DFT results

When rhombohedral Na2LiScCl6 in #146 is calculated with r2SCAN+D3(BJ)-ATM, the calculated largest energy gap near the Fermi level is 4.480 eV and the calculated HOMO-LUMO gap is 4.480 eV.